Formula, Space group, Method, Result
PdRu2Nb, No. 123, r²SCAN, mean atoms-in-molecules (AIM) charge on Nb 1.39 e; mean atoms-in-molecules (AIM) charge on Ru -0.38 e; mean atoms-in-molecules (AIM) charge on Pd -0.63 e
Sn2AgPt, No. 164, r²SCAN, mean atoms-in-molecules (AIM) charge on Pt -1.13 e; mean atoms-in-molecules (AIM) charge on Ag -0.14 e; mean atoms-in-molecules (AIM) charge on Sn 0.63 e
PdCa6Sr2, No. 225, r²SCAN, mean atoms-in-molecules (AIM) charge on Sr 0.76 e; mean atoms-in-molecules (AIM) charge on Ca 0.30 e; mean atoms-in-molecules (AIM) charge on Pd -3.31 e
Co2Si-type Sr2Ge, -, r²SCAN, mean atoms-in-molecules (AIM) charge on Sr 1.26 e; mean atoms-in-molecules (AIM) charge on Ge -2.52 e
KLi6RhO6, R-3m, r²SCAN, mean atoms-in-molecules (AIM) charge on K 0.81 e; mean atoms-in-molecules (AIM) charge on Li 0.88 e; mean atoms-in-molecules (AIM) charge on Rh 1.79 e; mean atoms-in-molecules (AIM) charge on O -1.31 e
InTl5I6, No. 12, r2SCAN+rVV10, mean atoms-in-molecules (AIM) charge on Tl 0.59 e; mean atoms-in-molecules (AIM) charge on In 0.64 e; mean atoms-in-molecules (AIM) charge on I -0.59 e
V(NH3)3F3, P21/c, r2SCAN+U+rVV10, mean atoms-in-molecules (AIM) charge on V 2.01 e; mean atoms-in-molecules (AIM) charge on N -1.23 e; mean atoms-in-molecules (AIM) charge on H 0.45 e; mean atoms-in-molecules (AIM) charge on F -0.77 e
In2BiTe4, No. 87, r2SCAN+rVV10, mean atoms-in-molecules (AIM) charge on Bi 0.63 e; mean atoms-in-molecules (AIM) charge on In 0.82 e; mean atoms-in-molecules (AIM) charge on Te -0.57 e
NiNdSi2, No. 63, r²SCAN, mean atoms-in-molecules (AIM) charge on Nd 1.51 e; mean atoms-in-molecules (AIM) charge on Ni -0.83 e; mean atoms-in-molecules (AIM) charge on Si -0.34 e
VAs, No. 187, r²SCAN, mean atoms-in-molecules (AIM) charge on V 1.04 e; mean atoms-in-molecules (AIM) charge on As -1.04 e
PtIrSr, No. 74, r²SCAN, mean atoms-in-molecules (AIM) charge on Sr 1.35 e; mean atoms-in-molecules (AIM) charge on Ir -0.63 e; mean atoms-in-molecules (AIM) charge on Pt -0.72 e
Rb2PbSe2O8, No. 166, r²SCAN, mean atoms-in-molecules (AIM) charge on Rb 0.89 e; mean atoms-in-molecules (AIM) charge on Pb 1.55 e; mean atoms-in-molecules (AIM) charge on Se 2.95 e; mean atoms-in-molecules (AIM) charge on O -1.15 e